First-principles data

At the r2SCAN+U+rVV10 level, CoAl2Cl8 [C2/c] shows a magnetic moment per atom of 0.0 μB per atom. According to r2SCAN+U, monoclinic PuULi$_2$Br$_8$ [P2/m, #10] has a magnetic moment per atom of 0.7 μB per atom. According to r²SCAN, SrFeRuAs2 [I-4m2] has a magnetic moment per atom of 0.0 μB per atom. According to r²SCAN, TaFeAs [Pnma] has a magnetic moment per atom of 0.0 μB per atom.